r2SCAN on r2SCAN+rVV10 geometries run on Al2O3(0001) (α phase, clean surface), C atom (bonded to 2 H, C and Al; C-C 1.54 Å, C-Al 2.00 Å) of intact adsorbed AlEt3, surface coverage 0.73 nm⁻² (remark: at best metastable, as a reacted form is lower) finished: ground-state q_Bader(C) = -0.59 e, C Bader charge (core-hole state, incl. hole charge) = -1.28 e, adsorbate's uptake of Bader electrons in response to core ionisation (overstates the charge transfer) = 0.11
RPBE//rev-vdW-DF2 run on CH3 adsorbed on Al-terminated θ-CuAl2(001) precovered with 6.8 CH3 per nm², surface cell area 1.46 nm² (remark: the same calculation in rev-vdW-DF2 missed its lab check on clean surfaces; the surface itself rearranges) finished: E_ads (negative if bound) = -1.01 eV, ΔΔE_ads vs. clean surface (positive = weaker binding) = 0.93 eV
DFT-r2SCAN run on Ga-Zn-O in the amorphous phase (Ga:Zn at. ratio 1:1), O atom (neighbours Ga at 1.83 Å (which has 3 O), Zn at 1.94 Å (4 O), Ga at 1.99 Å (5 O); 5.79 Å from the defect) at an O vacancy holding one H (charge 0; as H on metal; the missing O was bonded to 2 Ga and 1 Zn; nearest metals Zn at 1.9 Å, Ga at 1.9 Å, Ga at 2.3 Å, Zn at 3.3 Å and Ga at 3.3 Å) (remark: a learned potential made the glass; this form is never the stable one in HSE06) finished: spin-up minus spin-down s-electron count in the atomic PAW sphere = 0.004 electrons, on-site p spin magnetisation within the PAW radius = 0.088 electrons
DFT (LDA) run on rutile cell of 8 TiO2 formula units in which 2 In and 2 Ta occupy Ti sites, lowest arrangement found, stress-free, space group Ima2, the ideal rutile cell's axes a ≤ b, single domain at 0 K and fixed strain (remark: the same calculation in r2SCAN+rVV10 missed its lab check; undoped rutile TiO2 comes out much too soft) finished: secant permittivity along b between ±1 MV/cm = 90.1, b-axis polarization induced by an electric field of 1 MV/cm = 7.89 μC cm⁻², W_st (1 MV/cm, E ∥ b) = 3.81 J/cm³
LC-ωPBE-D3(BJ)/SMD//B3LYP-D4 run on aqueous cleavage of the Si-H bond of Si(NH2)3-H (a cluster model of hydrogen-rich nitride or polysilazane) by OH⁻, with 3 extra explicit water molecules and 1 M etchant, via an associative route (remark: this method missed its lab check) finished: Gibbs free energy of the product complex relative to the separated reactants at 25 °C = -70.0 kJ/mol
rev-vdW-DF2 run on Zr adatom on free-standing 1L 1H-TaS2 with one V_Ta point defect (remark: not checked against measurements; leaving the opening costs more) finished: energy barrier for passing through the monolayer from its lowest-energy site = 3.63 eV
DFT-HSE06 run on LuAu3 (Pmmn, No. 59), r2SCAN-relaxed structure, a < c < b finished: a-axis ρ₀λ figure of merit in the constant-mean-free-path approximation = 13.0 ×10⁻¹⁶ Ω m², b-axis ρ₀λ figure of merit in the constant-mean-free-path approximation = 11.9 ×10⁻¹⁶ Ω m², product of bulk resistivity and electron mean free path for current along c, with constant mean free path = 18.7 ×10⁻¹⁶ Ω m², constant-mean-free-path ρλ (harmonic mean over the three principal axes) = 14.0 ×10⁻¹⁶ Ω m²
DFT-r2SCAN run on Pd5AgP (P4/mmm) (remark: not checked against measurements) finished: percentage Pd s character of the projected density of states at the Fermi level = 13 %, Pd p contribution to the projected density of states at the Fermi level = 5 %, Pd d contribution to the projected density of states at the Fermi level = 55 %, percentage Ag s character of the projected density of states at the Fermi level = 4 %, Ag p contribution to the projected density of states at the Fermi level = 1 %, Ag d contribution to the projected density of states at the Fermi level = 6 %
r2SCAN+rVV10 run on clean Si(001)-(2×1) surface with Ge as the topmost atomic layer, reaction Ga (adatom) + Ge (top layer) → Ga (top layer) + Ge (adatom) (an adatom's exchange into the top layer), 2.36 nm² surface cell finished: zero-point energy correction to the activation energy = -0.01 eV, zero-point vibrational contribution to the energy of reaction = 0.00 eV
transition-state theory on r2SCAN+rVV10 run on β-Si3N4(0001) with 6.0 Si-H and 6.0 NH per nm², Mo(CO)6 adsorbed, 1.50 nm² cell (remark: not checked against measurements) finished: decadic logarithm of the molecular desorption rate constant in s⁻¹ at 150 °C = 12.3
r2SCAN+rVV10//rev-vdW-DF2 run on SiHCl2/Mo3Si(110) (Si-terminated) (remark: the same calculation in rev-vdW-DF2 missed its lab check) finished: ΔE_f (vs. HCl(g), SiH4(g), H2(g)) = -2.90 eV
r2SCAN+rVV10//rev-vdW-DF2 run on CH3NCH2 adsorbed on Al/Ir-terminated IrAl(110) (remark: the same calculation in rev-vdW-DF2 missed its lab check) finished: E_ads (negative if bound) = -1.86 eV, ΔE_f (vs. CH4(g), NH3(g), H2(g)) = 1.63 eV
RPBE ΔSCF on r2SCAN+rVV10 geometries run on clean Ru(0001) surface, surface Ru atom (bonded to 9 Ru, and to N and C of the adsorbate; 0.1 Å above the adsorbate-free surface's top heavy atom) beside intact adsorbed imidazole, surface coverage 0.99 nm⁻² (remark: its lab check passed, but had no case like this) finished: Ru 3d5/2 core-level binding energy relative to E_F (calibrated against one experimental peak) = 279.82 eV, ΔBE(Ru 3d5/2) vs. the substrate peak = -0.18 eV
rev-vdW-DF2 run on α-cristobalite SiO2(101) slab bearing 4.9 single silanols (≡Si-OH) per square nanometer of surface, band of the Si-O stretch of OH bonded to Si (mixed with the motion of the slab's own bonds; one mode per cell) at the reacting site after the step O-H* + Hf(OMe)4 → O-Hf(OMe)3* + MeOH, cell area 1.6 nm² (remark: the product may have lower forms) finished: average length of the stretching bonds = 1.629 Å
transition-state theory on r2SCAN+rVV10 run on amorphous SiO2 containing one OH for every six silicon atoms (simulated as Si36O75H6), reaction Si-OH + NH3 → Si-NH2 + H2O of one molecule with one Si-OH bond, at one typical 1.61 Å bond of the attacked SiO4 unit, leaving O attached to 1 H and 1 Si, its other bond at 123° to this one (remark: not checked against measurements; the glass is a bond-switching model; may be several orders of magnitude too high; no tunnelling or back reaction) finished: log10 of the rate constant in s⁻¹ from the pre-reaction complex at 25 °C = -16.3, log10 of the rate in s⁻¹, normalized per bond, at the equilibrium gas loading for 1 bar and 25 °C = -16.3
rev-vdW-DF2 run on hydrogen transfer from adsorbed SiH3N(C(CH3)(NCH3))(CH3) to the Cu(111) surface leaving adsorbed SiH2N(C(CH3)(NCH3))(CH3) (remark: not checked against measurements) finished: reaction energy for separately adsorbed reactants and products = -0.63 eV
collision-limit rate theory on ωB97M-V//ωB97X-D3(BJ) run on gas-phase conversion of InCl3 to In(NH2NH)Cl2 via protonolysis by N2H4 with release of HCl (remark: this method missed its lab check on rates; no saddle was found, and the real rate may be far lower; the pair may be trapped as a complex) finished: base-10 logarithm of an upper bound on the probability of reaction per collision (100 °C, high-pressure limit) = -12.8, base-10 logarithm of an upper bound on the probability of reaction per collision (200 °C, high-pressure limit) = -10.1, base-10 logarithm of an upper bound on the probability of reaction per collision (300 °C, high-pressure limit) = -8.3, base-10 logarithm of an upper bound on the probability of reaction per collision (400 °C, high-pressure limit) = -7.1
optB86b-vdW run on multilayer WS2 with 5 layers in AbA–BcB–CaC–AbA–BcB registry, stacking listed bottom to top, anions in uppercase (remark: not checked against measurements) finished: distance between neighboring atomic planes at the interface of layers 1 and 2 from the bottom = 3.067 Å, distance between neighboring atomic planes at the interface of layers 2 and 3 from the bottom = 3.065 Å, distance between neighboring atomic planes at the interface of layers 3 and 4 from the bottom = 3.065 Å, distance between neighboring atomic planes at the interface of layers 4 and 5 from the bottom = 3.067 Å
LDA on r2SCAN geometries run on beryllia (P63mc, No. 186), I1 stacking fault on (0001), 2% biaxial tensile strain in the plane (remark: not checked against measurements) finished: fault energy per unit area = 44.0 mJ/m²
BEEF-vdW on rescaled rev-vdW-DF2 geometries run on Ta_Co defect 0.9 Å beneath the Co/Si-terminated (100) surface of CoSi (remark: the same calculation in rev-vdW-DF2 missed its lab check on pure metals; the clean slab may be magnetic) finished: incorporation energy of Ta in place of Co with respect to crystalline Ta and ferromagnetic crystalline Co = 1.05 eV
DFT-HSE06 run on 2H-aluminium nitride, As on the N site (As_N), lowest-energy configuration for each charge state (remark: not checked against measurements) finished: lowest principal value of the force dipole tensor at defect charge q = 0 (positive when it dilates the crystal) = 22.5 eV, intermediate eigenvalue of the elastic dipole tensor in charge state 0 (positive for lattice expansion) = 23.9 eV, highest principal component of the elastic dipole tensor, P_max (charge state 0, positive for expansion of the host) = 23.9 eV
LC-ωPBE run on Ga3≡N• dangling bond near the SiO2/polar Al0.25Ga0.75N interfaces, 1.0 Å into the Al0.25Ga0.75N from interface 2, the N face, (000-1), of Al0.25Ga0.75N against SiO2, total charge 0, reaction: N• + H2 → N-H + H (remark: one path at one site in one model; not checked against measurements) finished: energy of the initial state with respect to the neutral dangling bond plus free H2 = 0.80 eV, TS energy referenced to the separated reactants, neutral dangling bond and gas-phase H2 = 1.29 eV, energy change from the isolated neutral dangling bond and gaseous H2 to the final state = 0.12 eV, total-energy change from separated reactants to separated products = -0.21 eV
PBE0-D3(BJ)//ωB97X-D3(BJ) run on gas-phase dissociation HfCl4(PMe3) → HfCl4 + PMe3 (remark: not checked against measurements) finished: bond dissociation energy D_0 = 1.13 eV
LAK on r2SCAN geometries run on In-Ga-O in the amorphous phase (In:Ga at. ratio 1:1), O atom (bonded to 4 In at 2.16 to 2.25 Å), melt-quench model no. 3, without defects (remark: such values missed their lab check; a learned potential made the glass) finished: electric quadrupole coupling constant C_Q of the O-17 nucleus = 3.50 MHz
DFT-r2SCAN run on Ga-Zn-O in the amorphous phase (Ga:Zn at. ratio 5:1), O atom (bonded to 3 Ga; 2.51 Å from the defect) at interstitial H (charge -1; as H on metal; nearest metals Ga at 1.7 Å, Ga at 2.0 Å, Ga at 2.2 Å, Ga at 2.7 Å and Ga at 2.9 Å) (remark: not checked against measurements; a learned potential made the glass; usually not the lowest form at this charge; without the cell's charged background, about 0.2 eV higher per unit of positive charge; with the core hole its sign may differ) finished: ΔE_B(O 1s, initial state) with respect to the pristine-film O average = -0.43 eV, defect-induced initial-state shift in the O 1s binding energy of the same atom = -0.04 eV
DFT-HSE06 run on hydrogen interstitial (H_i) in the vicinity of the interface between HfO2/SiO2 and Si0.5Ge0.5(001) coherently strained to silicon, 6.7 Å into the Si0.5Ge0.5 from interface 1, the upper (001) face of Si0.5Ge0.5 against SiO2, bonded to 1 Ge + 1 Si at charge +1, bonded to 1 Si at charge -1 (remark: one site in one model; includes a wider rearrangement of the stack; its depth differs with its charge; this method missed its lab check; includes rebonding) finished: 1D configuration coordinate offset ΔQ, charge states +1/-1 = 24.2 amu^½ Å
ωB97M-V/SMD//B3LYP-D4 with no outer waters run on water-solvated [Hf(C4H3O6)(OH)(H2O)3] complex, capped octahedral, singlet, ligand bound by 1 alcohol O and 2 carboxyl O, protonated at alcohol O; ligand, in any protonation state: L-tartrate finished: Wiberg bond order from Hf to the ligand's alcohol O = 0.72, lowest Wiberg bond index (WBI) among the Hf–carboxyl O bonds = 0.42, greatest Wiberg BO of any Hf–O(carboxy) bond = 0.51, WBI(Hf–OH) = 0.81, smallest WBI between Hf and a coordinated water molecule = 0.34, largest Hf–O(water) Wiberg bond index = 0.36
RPBE on rescaled rev-vdW-DF2 geometries run on substitutional S on one Al site 4.0 Å below the Al-terminated Al3Ta(110) surface (remark: the same calculation in rev-vdW-DF2 missed its lab check on pure metals) finished: substitutional formation energy E_f (μ_S from gaseous H2S minus H2, μ_Al from bulk solid Al) = 1.92 eV
HSE06 on r2SCAN geometries run on amorphous phase of In-Ga-Zn-O with 2:1:3 cation stoichiometry, O atom (bonded to 3 In and 1 Zn; 2.87 Å from the defect) at an O vacancy holding two H (charge +2; as one H on metal and a hydroxyl; the missing O was bonded to 1 In and 2 Zn; nearest metals Zn at 1.9 Å, In at 2.2 Å, Zn at 2.4 Å, In at 3.1 Å and Zn at 3.6 Å) (remark: such values missed their lab check; a learned potential made the glass) finished: electric quadrupole coupling constant C_Q of the O-17 nucleus = 3.84 MHz
PBE0-D3(BJ)//ωB97X-D3(BJ) run on reactant complex (RC) for the ligand-exchange reaction MoO2F2 + AlI3 → MoO2FI + AlFI2 in the gas phase, S = 0 (remark: not checked against measurements) finished: ΔH_298 with respect to the isolated reactants = -96.5 kJ/mol
DFT-r2SCAN run on Ni at the Σ9 symmetric tilt GB in bcc Mo with boundary plane (114) and tilt axis [1-10], dopant on Mo site, 2.37 dopant atoms/nm² finished: closest Ni-Mo approach = 2.46 Å, nickel solute charge by Bader partitioning = -0.76 e, solute-induced expansion normal to the boundary (relative to the clean boundary) = -0.18 Å
DFT (LDA) run on stack of α-In2Se3-type In2S3 (fourfold side up), α-In2Se3-type In2S3 (fourfold side down) and α-In2Se3-type In2S3 (fourfold side down) (bottom to top) in AcBbA BaAcB AbBcA stacking, stacking listed bottom to top, anions in uppercase (remark: not checked against measurements; rough, as the gap is nearly or fully closed) finished: ⟨φ⟩_2 − ⟨φ⟩_1 (layer averages of the electrostatic potential at the atoms, numbered from the lowest layer) = 125.6 mV, ⟨φ⟩_3 − ⟨φ⟩_2 (layer averages of the electrostatic potential at the atoms, numbered from the lowest layer) = -1243.2 mV